Calculated properties

crystal & space group & case & theory & remark & result \\
\hline
amorphous In-Ga-Zn-O (In:Ga:Zn = 3:1:1) & - & O atom (bonded to 4 In; 2.49 Å from the defect) at an O vacancy (charge +2; the missing O was bonded to 4 In; nearest metals In at 2.3 Å, In at 2.4 Å, In at 2.5 Å, In at 2.6 Å and In at 3.6 Å) & HSE06 on r²SCAN geometries & such values missed their lab check; a learned potential made the glass & quadrupole coupling C_Q of ¹⁷O -1.59 MHz \\
gas-phase ion-pair formation e⁻ + AlCl(NMe2) → AlCl⁻ + NMe2⁺ + e⁻ & - & - & PBE0-D3(BJ)//ωB97X-D3(BJ) & not checked against measurements; a ground state's spin is unsure; the ion is taken intact, though it has a lower isomer & thermochemical threshold energy at 0 K 10.33 eV \\
amorphous SiO$_2$ with 4.1 OH groups per square nanometer & - & reaction O-H* + Si(OMe)4 → O-Si(OMe)3* + MeOH (first ligand exchange), periodic surface cell, 1.45 nm² & transition-state theory on HSE06-D3(BJ)//r²SCAN+rVV10 & r2SCAN+rVV10 missed its lab check on barriers; a higher saddle may lie on the way; one patch of a glass that a learned potential made & log10 of the rate constant of crossing the barrier in s⁻¹ (from the adsorbed state, 100 °C) -5.6; log10 of the rate constant of crossing the barrier in s⁻¹ (from the adsorbed state, 200 °C) -1.8; log10 of the rate constant of crossing the barrier in s⁻¹ (from the adsorbed state, 300 °C) 0.6; log10 of the rate constant of crossing the barrier in s⁻¹ (from the adsorbed state, 400 °C) 2.3 \\
t-ZrO$_2$ & - & Mo-for-Zr substitution (Mo$_\text{Zr}$) & HSE06 hybrid DFT & - & emission width at 300 K (electron capture at charge +2) 0.75 eV \\
reduced-density amorphous InGaZnO$_4$ (ρ = 5.53 g cm⁻³) & - & In atom (bonded to 5 O; 3.37 Å from the defect) at an O vacancy holding one H (charge +1; as H on metal; the missing O was bonded to 1 In and 2 Ga; nearest metals Ga at 1.8 Å, Ga at 1.8 Å, In at 2.2 Å, Zn at 3.4 Å and In at 3.4 Å) & HSE06 on r²SCAN geometries & such values missed their lab check, which had only other elements; a learned potential made the glass & quadrupole coupling C_Q of ¹¹⁵In 306 MHz \\
Ru(0001) with 6.0 Cl per nm² on its terrace & - & etch step *RuCl + *Cl → RuCl2(g) (the Ru is an adatom, and takes Cl from the terrace), 1.01 nm² cell & r²SCAN+rVV10 & not checked against measurements; the open-shell product is less sure & overall barrier (largest rise from any state to a later one, desorption included) 4.00 eV \\
hydroxylated monoclinic HfO2(-111), with 2.3 terminal OH and 2.3 bridging OH per nm² & - & reaction O-H* + AlEt3 → O-AlEt2* + C2H6 (first ligand exchange), 1.31 nm² cell & HSE06-D3(BJ)//r²SCAN+rVV10 & not checked against measurements; includes a rearrangement after desorption; other bonds change too & desorption energy of the gaseous product -0.61 eV \\
tetragonal YC$_2$ & I4/mmm, #139 & after r2SCAN structural relaxation & LAK + Boltzmann transport with a constant relaxation time & the same calculation in r2SCAN missed its lab check on Hall coefficients for a constant mean free path & ordinary weak-field Hall coefficient at 295 K (negative if electron-like) (field along a) -2.54 ×10⁻¹⁰ m³/C; ordinary weak-field Hall coefficient at 295 K (negative if electron-like) (field along c) -1.46 ×10⁻¹⁰ m³/C; ordinary weak-field Hall coefficient at 295 K (negative if electron-like) (averaged over directions) -2.19 ×10⁻¹⁰ m³/C \\
gas-phase reaction NiCl2(py) → NiCl2 + pyridine & - & py: pyridine & ωB97M(2)//PBE0-D3(BJ) & this method missed its lab check & bond dissociation enthalpy at 298 K 138.2 kJ/mol \\
Mo(110) (clean surface) & - & reaction MoO2Cl2 → MoOCl2* + O* at a full inhibitor layer of phenol (bound by phenol → C6H5O* + ½ H2; 2.6 per nm²), surface cell area 1.54 nm², p = 10 Pa & transition-state theory on rev-vdW-DF2//r²SCAN+rVV10 & not checked against measurements; from a constrained structure, not a true saddle; with estimated vibrations & Arrhenius activation energy of the reaction from the adsorbed state (400 °C) 0.20 eV; log10 of the rate constant of the reaction from the adsorbed state in s⁻¹ (400 °C) 11.7; log10 of the reverse rate constant in s⁻¹ (400 °C) 7.3; log10 of the forward rate per site in s⁻¹, ignoring the reverse reaction (400 °C) 1.5 \\
clean (001)-oriented C54 TiSi$_2$ surface & - & surface Ti atom (bonded to 7 Si, and to C of the adsorbate; level with the adsorbate-free surface's top heavy atom) beside intact adsorbed SiMe3(NHSiMe3), areal coverage of 0.64 per square nanometer & r²SCAN+rVV10 & the thin slab distorts; the surface is metastable, as it has a lower form; a bond of the surface opens & shortest bond length Ti-Si 2.55 Å; longest bond length Ti-Si 2.86 Å; bond length Ti-C (to the adsorbate) 2.55 Å \\
MIM capacitor with TiN(001) electrodes, amorphous HfO$_2$ and amorphous SiO$_2$ dielectrics and 1.7 added O per nm² & - & O atom (bonded to 3 Hf at 2.02 to 2.12 Å; 4.2 Å into the amorphous HfO2 from the electrode's outer plane) in a stack & PBEsol ΔSCF on r²SCAN geometries & atoms' shifts narrowly missed their lab check; one small model of the interface; the shift's zero is unsure by a few tenths of an eV & core-level O 1s binding-energy shift (relative to the mean line 3 to 5.5 Å from the metal in the amorphous HfO2) 0.20 eV; initial-state part of the O 1s shift (relative to the mean line 3 to 5.5 Å from the metal in the amorphous HfO2) 0.21 eV; final-state (screening) part of the O 1s shift (relative to the mean line 3 to 5.5 Å from the metal in the amorphous HfO2) -0.01 eV \\
chlorine on Ni sites in the NiAl(110) / Ta-terminated WC-type TaN(0001) coincidence interface & - & area per solute 1.51 nm², supercell with 13:20 surface cells, rotation angle 16.1°, in-plane strains in TaN of 1.5% and -0.6% & RPBE & not checked against measurements; an idealized interface, with no sites tried inside the TaN & segregation energy from a substitutional site in bulk NiAl (negative if bound) (most stable site) -1.33 eV \\
TiNCl3* → TiCl3* + N* on TiN(100) (N/Ti-terminated) & - & - & rev-vdW-DF2 & this method puts whole depositions too far uphill & reaction energy (each species adsorbed separately) 2.44 eV \\
otherwise H-saturated Si(110) & - & reaction SiHCl3(g) → SiCl3* + H* (dissociative adsorption) at two bonded surface atoms (bare Si and bare Si), periodic surface cell, 1.25 nm² & transition-state theory on RPBE//r²SCAN+rVV10 & r2SCAN+rVV10 missed its lab check on barriers & log10 of the rate of crossing the barrier in s⁻¹ (from the gas at 1 Torr, per free site, 400 °C) -6.7; log10 of the rate of crossing the barrier in s⁻¹ (from the gas at 1 Torr, per free site, 600 °C) -4.9; log10 of the rate of crossing the barrier in s⁻¹ (from the gas at 1 Torr, per free site, 800 °C) -3.7; log10 of the rate of crossing the barrier in s⁻¹ (from the gas at 1 Torr, per free site, 1000 °C) -2.8 \\
gallium zinc oxide (amorphous, 2 Ga per 1 Zn) & - & H atom (of a hydroxyl; nearest O at 1.001 and 1.59 Å; its O has Ga at 1.86 Å (which has 4 O), Zn at 1.93 Å (4 O)) at interstitial H (charge +1; as a hydroxyl; nearest metals Zn at 2.3 Å, Ga at 2.4 Å, Zn at 2.6 Å, Zn at 2.8 Å and Ga at 3.1 Å) & r2SCAN meta-GGA & such values missed their lab check, which had only other elements; a learned potential made the glass & quadrupole coupling C_Q of ²H 0.186 MHz; field-gradient asymmetry η 0.12 \\